Computed values

ωB97X-D3(BJ) predicts that the vapor-phase oxidative addition (OA) step Ir(CH2CHCH2)(CO)3 + CH4 → IrH(CH2CHCH2)(CH3)(CO)3 has a Hirshfeld charge of Ir in the first reactant of 0.07 e, a second reactant's reacting C–H bond length of 1.10 angstrom, a Mayer's bond order for the reacting carbon-hydrogen bond in the second-listed reactant of 1.00 and a charge on the carbon centre in the second reactant by Hirshfeld partitioning of -0.17 e.